Calculated properties

triclinic C5H4N2O3S2 (P-1)
functional: HISS
mean electron effective mass: 2.51 m_e

monoclinic CuCdGaS3 (Cc), P1 order with 71% unlike pairs
functional: AM05
mean electron effective mass: 0.12 m_e

tetragonal SrZrO3 (I4/mcm)
functional: PBEsol
mean electron effective mass: 0.69 m_e

SrGeF (R-3m), +6.75% shear strain between [1-100] and [11-20]
functional: r2SCAN
mean electron effective mass: 0.09 m_e

tetragonal Hf3ZrO8 (I-42m), +2% biaxial strain in the (001) plane
functional: LDA
mean electron effective mass: 0.76 m_e

tetragonal RbLiHgTe2 (I-4m2)
functional: MS0
mean electron effective mass: 0.13 m_e

orthorhombic Ca2ZnTe3 (Immm)
functional: PBEsol
mean electron effective mass: 0.88 m_e

monoclinic Rb6GaBAs4 (C2)
functional: vdW-DF-C09
mean electron effective mass: 0.31 m_e

triclinic C4H20Cl6Ir2O6 (P-1), +1.6% biaxial strain in the (001) plane
functional: HSE06+D3(BJ)
remark: doubtful
mean electron effective mass: 3.78 m_e

monoclinic C8H4As2 (P21/c)
functional: LDA
remark: doubtful
mean electron effective mass: 1.76 m_e

Ag2VPO6 (C2/m), +2% biaxial strain in the (100) plane, other dimensions held
functional: HLE17
remark: doubtful
mean electron effective mass: 5.48 m_e

rhombohedral C4Cl3CoO4Si (R3), +1.5% uniaxial strain along [11-20], other dimensions held
functional: vdW-DF-cx
remark: doubtful
mean electron effective mass: 8.18 m_e